Task: estimate the HISS result for the (100) surface of Au1 Ge2 Zr2 (P4/mbm) (6.8 Å thin film).
Answer: D(E) averaged from about 0.2 eV below to about 0.2 eV above EF 0.608 states/eV per atom

Task: estimate the r2SCAN result for the (110) surface of Hf1 Ir2 Mn1 (Fm-3m) (4.4 Å thin film).
Answer: D(E) averaged from about 0.2 eV below to about 0.2 eV above EF 0.556 states/eV per atom, spin polarisation in the vicinity of the Fermi level 24.04 % and maximum spin magnetic moment on a single atom 4.213 μB

Task: estimate the r2SCAN result for InAl5 (P4/mmm).
Answer: D(E) averaged from about 0.2 eV below to about 0.2 eV above EF 0.405 states/eV per atom

Q: What does HSE06 give for the (110) surface of Mo4 V5 (I4/mmm) (6.4 Å thin film)?
A: The D(E) averaged from about 0.2 eV below to about 0.2 eV above EF is 0.862 states/eV per atom.

Q: What does r2SCAN+D4 give for Ag1 Al1 (Fd-3m)?
A: The D(E) averaged from about 0.2 eV below to about 0.2 eV above EF is 0.275 states/eV per atom.

Q: What does PBEsol give for Ag2 Al2 Y1 (P4/nmm)?
A: The D(E) averaged from about 0.2 eV below to about 0.2 eV above EF is 0.519 states/eV per atom.

Q: What does HSE03+SOC give for the (010) surface of As1 Ni1 Sb1 (Pmn2_1) (9.8 Å thin film)?
A: The D(E) averaged from about 0.2 eV below to about 0.2 eV above EF is 0.227 states/eV per atom.

Task: estimate the r2SCAN result for Al3 Au2 Hf3 Ir1 (P-62m).
Answer: D(E) averaged from about 0.2 eV below to about 0.2 eV above EF 0.442 states/eV per atom